First-principles data

formula, case, functional, remark, normal component of the electric field within the film (negative if directed against the polarisation) [MV/cm]
"short-circuited asymmetric capacitor of tetragonal BaTiO3 (001) (P4mm) on SrRuO3(001) with SrO termination, topped by Al(001)", "17-cation-plane film with TiO2 terminations, cubic-perovskite SrRuO3 and fcc Al matched to the film in-plane lattice, sharp interfaces, single domain, P pointing toward the bottom interface", TASK on r2SCAN+rVV10 geometries, "not checked against measurements; an electrode reconstructed; sensitive to spin; carriers spilled into the film in r2SCAN+rVV10, so barriers and fields reflect a pinned band edge, not the interface", 1.4
a shorted capacitor of wurtzite Al0.67Sc0.33N (0001) between Mo(110) electrodes, "8 cation planes thick, ordered alloy with zigzag chains of the rarer cation, bcc Mo strained to fit the film, abrupt single-domain model, with Pt in place of the metal of the electrode's first plane at its top interface, polarized toward the top interface", PBEsol on r2SCAN+rVV10 geometries, not checked against measurements; an electrode reconstructed, 3.1
wurtzite-type AlN(0001) capacitor with Ti-terminated TiN(111) electrodes at zero bias, "8 cation planes thick, rock-salt TiN strained to fit the film, abrupt single-domain model, with 2/3 N added for each outermost cation at its top interface, polarized toward the top interface", PBEsol on r2SCAN+rVV10 geometries, not checked against measurements, 4.4
orthorhombic (Pca2_1) Hf0.5Zr0.5O2(001) ferroelectric capacitor with O-terminated RuO2(100) electrodes at zero bias, "8 cation planes thick, ordered alloy, rutile RuO2 strained to fit the film, abrupt single-domain model, polarization counted from cubic fluorite, with 1 O added for each outermost cation at its top interface, polarized toward the top interface", LDA on r2SCAN+rVV10 geometries, "not checked against measurements; carriers spilled into the film in r2SCAN+rVV10, so barriers and fields reflect a pinned band edge, not the interface", 8.2
a shorted capacitor of polar (Pca21) Hf0.5Zr0.5O2 (001) between Si-ended CoSi2(001) electrodes, "8 cation planes thick, ordered alloy, fluorite-type CoSi2 strained to fit the film, abrupt single-domain model, polarization counted from cubic fluorite, with 1/2 O added for each outermost cation at its top interface, polarized away from the top interface", TASK on r2SCAN+rVV10 geometries, not checked against measurements; the electrode is strained by up to 5.1%, -5.4
short-circuited Rh(001)/PbZr0.5Ti0.5O3(001)/Rh(001) capacitor with a tetragonal P4mm film, "film thickness 17 cation planes ending in (Zr,Ti)O2, alloy treated as ordered, fcc Rh matched to the film, single-domain model with abrupt interfaces", LDA on r2SCAN+rVV10 geometries, not checked against measurements; the electrode is strained by up to 6.0%; a band edge may be pinned at the Fermi level, -2.6
LaNiO3(001)/Pca2_1-ZrO2(001)/LaNiO3(001) heterostructure in short circuit with NiO2 electrode termination at both interfaces, "t = 8 cation planes, cubic perovskite LaNiO3 electrode adopting the film lattice, abrupt interfaces, monodomain, P counted from cubic fluorite", LDA on r2SCAN+rVV10 geometries, "not checked against measurements; the electrode is strained by up to 5.7%; an electrode reconstructed; sensitive to spin; carriers spilled into the film in r2SCAN+rVV10, so barriers and fields reflect a pinned band edge, not the interface", 0.2
shorted FeCAP made of (001)-oriented Pca21 Hf0.5Zr0.5O2 and Mo(111) electrodes, "film: 8 cation layers, ordered alloy, single domain, electrodes: BCC Mo strained to film, interfaces: abrupt, polarization reference: cubic fluorite", PBEsol on r2SCAN+rVV10 geometries, not checked against measurements; the electrode is strained by up to 6.3%; an electrode reconstructed, 5.8
a shorted capacitor of wurtzite Ga0.67Sc0.33N (0001) between Si-ended NiSi2(111) electrodes, "8 cation planes thick, ordered alloy with zigzag chains of the rarer cation, fluorite-type NiSi2 strained to fit the film, abrupt single-domain model", LDA on r2SCAN+rVV10 geometries, not checked against measurements, -0.4
short-circuited capacitor of tetragonal P4mm PbZr0.5Ti0.5O3(001) with TiN(001) electrodes, "17 cation planes thick, ending in (Zr,Ti)O2, ordered alloy, rock-salt TiN strained to fit the film, abrupt single-domain model", PBEsol on r2SCAN+rVV10 geometries, "not checked against measurements; the electrode is strained by up to 5.5%; carriers spilled into the film in r2SCAN+rVV10, so barriers and fields reflect a pinned band edge, not the interface", -1.5
a shorted capacitor of wurtzite Zn0.67Mg0.33O (0001) between Ti-ended TiC(111) electrodes, "8 cation planes thick, ordered alloy with zigzag chains of the rarer cation, rock-salt TiC strained to fit the film, single domain", PBEsol on r2SCAN+rVV10 geometries, "not checked against measurements; the electrode is strained by up to 6.1%; an interface reacted; carriers spilled into the film in r2SCAN+rVV10, so barriers and fields reflect a pinned band edge, not the interface", 5.5
"short-circuited Ir/o-Hf0.5Zr0.5O2/Ir heterostructure (polar Pca2_1 phase, all layers (111)-oriented)", "6 cation planes thick, ordered alloy, fcc Ir strained to fit the film, abrupt single-domain model, polarization counted from cubic fluorite, with 1/2 H added for each outermost cation at its top interface, polarized toward the top interface", RPBE on r2SCAN+rVV10 geometries, not checked against measurements, -0.5
a shorted capacitor of wurtzite ZnO (0001) between Hf-ended HfN(111) electrodes, "8 cation planes thick, rock-salt HfN strained to fit the film, single domain", RPBE on r2SCAN+rVV10 geometries, "not checked against measurements; an interface reacted; sensitive to the k-mesh; a band edge is near the Fermi level in r2SCAN+rVV10, so carriers may spill into the film", -1.0
wurtzite-type GaN(0001) capacitor with N-terminated VN(111) electrodes at zero bias, "thickness 8 cation planes, B1-VN strained in plane to the ferroelectric, atomically sharp interfaces, monodomain", PBEsol on r2SCAN+rVV10 geometries, not checked against measurements; an electrode reconstructed; sensitive to spin, 1.3
(001)-oriented polar orthorhombic Hf0.5Zr0.5O2 film (space group Pca2_1) between two short-circuited RuAl(110) electrodes, "single-domain ordered-alloy film of 10 cation layers, abrupt interfaces, CsCl-type RuAl coherently strained to the film, cubic fluorite as the polarization reference", LDA on r2SCAN+rVV10 geometries, not checked against measurements, 0.2
wurtzite-type Ga0.67Sc0.33N(0001) capacitor with Hf-terminated HfN(111) electrodes at zero bias, "monodomain ordered-alloy slab of 8 cation planes, minority cations forming zigzag chains, NaCl-structure HfN strained to be commensurate with the slab", RPBE on r2SCAN+rVV10 geometries, not checked against measurements; an interface reacted; sensitive to the k-mesh, -1.5
short-circuited Ni(001)/PbZr0.5Ti0.5O3(001)/Ni(001) capacitor with a tetragonal P4mm film, "16 cation planes thick, ending in (Zr,Ti)O2 below and PbO above, ordered alloy, fcc Ni strained to fit the film, single domain, polarized away from the top interface", LDA on r2SCAN+rVV10 geometries, "not checked against measurements; an interface reacted; carriers spilled into the film in r2SCAN+rVV10, so barriers and fields reflect a pinned band edge, not the interface", -3.7
a shorted capacitor of wurtzite ZnO (0001) between RhAl(110) electrodes, "8 cation planes thick, CsCl-type RhAl strained to fit the film, abrupt single-domain model", r2SCAN+rVV10, "not checked against measurements; the electrode is strained by up to 6.0%; carriers spilled into the film in r2SCAN+rVV10, so barriers and fields reflect a pinned band edge, not the interface", 6.7
short-circuited capacitor of tetragonal P4mm PbZr0.5Ti0.5O3(001) with TiC(001) electrodes, "16 cation planes thick, ending in (Zr,Ti)O2 below and PbO above, ordered alloy, rock-salt TiC strained to fit the film, abrupt single-domain model, polarized away from the top interface", r2SCAN+rVV10, "not checked against measurements; the electrode is strained by up to 7.7%; carriers spilled into the film in r2SCAN+rVV10, so barriers and fields reflect a pinned band edge, not the interface", -5.0
shorted FeCAP made of (001)-oriented Pca21 Hf0.5Zr0.5O2 and W(110) electrodes, "thickness 8 cation layers, ordered alloy, bcc-W strained to the film's in-plane lattice, single domain, abrupt interfaces, cubic fluorite as the polarization reference, top interface enriched by 1/6 O per outermost cation, polarization pointing up", TASK on r2SCAN+rVV10 geometries, not checked against measurements, 2.7